First-principles data

Q: What does r2SCAN+rVV10 give for one HCl molecule on free-standing monolayer H-phase MoS2 with a seven-atom vacancy of one Mo and its six S neighbours (chemisorbed in dissociated form) (remark: one such state, which may not be the lowest)?
A: The maximum atomic displacement in the sheet is 0.24 Å, the total spin magnetic moment is 2 μ_B, the magnitude of the largest atomic moment opposing the main one, in its PAW sphere is 0.21 μ_B and the largest magnitude among the atomic moments, PAW sphere is 0.56 μ_B.